Compound & Space group & System & Method & Remark & Result \\
\hline
ScV$_2$N$_2$Br & No. 187 & neutral bromine vacancy (Vac$_{\mathrm{Br}}$), 24-atom supercell & PBEsol & - & average outward movement of the atoms coordinating the defect site 0.001 Å; displacement d$_{max}$ of the most displaced host atom 1.704 Å \\
Ge$_7$C & No. 8 & - & PBE+D3 & doubtful: it includes the strain energy of another functional's geometry & formation energy from the elements 0.29 eV atom⁻¹ \\
Al$_5$GaN$_4$P$_2$ & No. 157 & - & PET-OMat-S (machine-learned potential) & - & atomic volume 13.7 A^3/atom \\
FeB-type YNi & - & (010) face, film thickness 8.1 Å & PBEsol & - & specific surface energy 1.45 J m⁻² \\